Simulation summary

Compound  Symmetry  Case  Method  Remark  Result
wurtzite AlAs  P63mc  Ge on As's site, in the growth that favours it most  r2SCAN with HSE06 band edges  -  defect formation energy E^f for a mid-gap Fermi level 0.32 eV
BaAg2SnSeS3  P1, triclinic  K(Ba), optimal growth conditions for forming the defect  r2SCAN+rVV10 with HSE06 band edges  -  ΔEf(q = 0) with the Fermi energy at the VBM 0.02 eV; ΔEf(q = -1) with the Fermi energy at the VBM 0.06 eV
La3Os  Pnma  (010) surface, ending in La over LaOs  r2SCAN  -  half the trace of the surface stress tensor (tensile positive) 0.6 N/m
K6Si2O7  P21/c, monoclinic  Al(Si)  r2SCAN with HSE06 band edges  further charges may be stable  E(−/0) - E_VBM 2.30 eV; E_CBM - E(−/0) 2.95 eV
Nb3AlC2  P63/mmc, hexagonal  -  r2SCAN  -  first-neighbor distance r(Nb–C) 2.18 Å; first-neighbor distance r(Nb–Al) 2.87 Å
YMo2SbO9  C2/c, monoclinic  Tb(Y), Wyckoff position 4e (0, 0.13, 0.25), at the chemical potential limit most favorable to the defect  r2SCAN with HSE06 band edges  -  ΔEf(q = 0) with the Fermi energy at the VBM 0.04 eV
ordered SrSe0.25S0.75  C2/m, monoclinic  S(Se), optimal growth conditions for forming the defect  r2SCAN+rVV10 with HSE06 band edges  -  ΔEf(q = 0) with the Fermi energy at the VBM -0.01 eV
(001) Co2Ir surface  Cm, monoclinic  Co-terminated, with Ir and Co beneath  r2SCAN  -  workfunction 5.06 eV
(211) YWB4 surface  Pbam, orthorhombic  YWB4-terminated, with YWB4 beneath, from the bulk band edges  r2SCAN  -  electron affinity 3.99 eV
argutite (GeO2)  -  Va(Ge)-Va(O)  PBE0  the host may rearrange around v_Ge–v_O(+1); v_Ge–v_O can rearrange into a lower defect; the host may rearrange around v_Ge(-1); v_Ge can rearrange into a lower defect  binding energy of the complex (energy cost of separating the pair) for (Va(Ge)-Va(O))⁺ from Va(Ge)⁻ + Va(O)²⁺ 3.04 eV
scheelite-type CaMoO4  I41/a  Ca on Mo's site  r2SCAN with HSE06 band edges  -  0–0 transition energy for hole capture starting from charge state -2 2.57 eV; lattice reorganization energy λ (h⁺ capture, initial q = -2) 1.08 eV; average vibrational quantum for hole capture by a center of charge -2 33 meV; S (Huang–Rhys, lower bound) for h⁺ capture at q = -2 33.0; classical hole capture barrier (q = -2) 0.52 eV; emission peak energy for radiative hole capture in charge state -2 1.49 eV
(0001) BaYPd2As2 surface  P-3m1, trigonal  terminated by a half-occupied layer of Ba, with PdAs beneath  r2SCAN  -  Δz of surface Ba (positive away from the slab center) -0.38 Å
(14-50) Y3ScO6 surface  R-3, rhombohedral  O-terminated, with Y3O5 beneath, from the bulk band edges  HSE06  -  IP 5.90 eV
(10-1) NbO2 surface  P21/c, monoclinic  O-terminated, with O and Nb beneath, from the bulk band edges  r2SCAN  -  electron affinity 4.73 eV
(110) ordered Mg0.5Zn0.5Se surface  I-42d, tetragonal  MgZnSe2-terminated, with MgZnSe2 beneath, from the bulk band edges  HSE06  -  electron affinity 3.52 eV
(010) Rb3VO(CO3)(O2)2 surface  Cm, monoclinic  Rb-terminated, with O beneath  r2SCAN  -  surface formation energy 0.26 J m⁻²